DFT results

Formula  Symmetry  Case  Functional  Remark  Result  measured
PdSe2  Pa-3  -  DFT (LDA)  -  density of states within about 0.4 eV of the Fermi level 0.556 states/eV per atom  -
beta-lithium metagallate  -  -  DFT-PBE  -  electron effective mass 0.40 electron masses  -
AgCuCl2  R-3m  at 4 GPa  DFT-PBE  -  volume 18.0 Å³ per atom  -
ordered Mg<sub>0.25</sub>Zn<sub>0.75</sub>O  Cm  +3% (001) biaxial strain  CHGNet 0.3.0+D3(BJ) (machine-learned potential)  -  volume 12.3 Å³ per atom  -
InLi7O4  C2/m  -  MACE-MPA-0 (machine-learned potential)  without LO-TO splitting  highest zone-center phonon 808 cm⁻¹  -
Co<sub>4</sub>Cu<sub>3</sub>  P3m1  +4.5% [1-100]/[11-20] shear strain  DFT-PBEsol  -  density of states within about 0.4 eV of the Fermi level 0.805 states/eV per atom; spin polarisation near the Fermi level -49.62 %; largest spin moment on one atom 1.634 μB; energy relative to the unstrained cell 5.248 meV/atom; shear stress 3.648 GPa  -
LiSbSe<sub>2</sub>  Pmmm  -  HSEsol  -  theoretical band gap 0.00 eV  -
Ga<sub>2</sub>NSb  P3m1  at the lattice parameters of Ga<sub>2</sub>NAs  DFT-PBEsol  -  mean distance to the nearest neighbour 2.110 Å; mean distance from the Sb site to its 4 nearest neighbours 2.478 Å  -
Ga<sub>5</sub>AlAs<sub>6</sub>  Cm  uniaxially strained by +0.8% along [001]  GFN1-xTB (tight binding)  -  energy relative to the unstrained cell 0.343 meV/atom; uniaxial stress, positive in tension 0.597 GPa  -
Ru<sub>2</sub>CoNi  P3m1  -  PET-OMat-S (machine-learned potential)  -  formation energy 0.12 eV per atom  -
MnAu  Pm-3m  uniaxially strained by +1% along [001]  DFT (LDA)  -  theoretical band gap 0.00 eV  unstrained MnAu (phase not stated): band gap 0 eV (metallic, no gap)
Pb<sub>2</sub>ZrHfO<sub>6</sub>  P4/mmm  -  DFT (LDA)  -  theoretical smallest direct gap 2.255 eV  -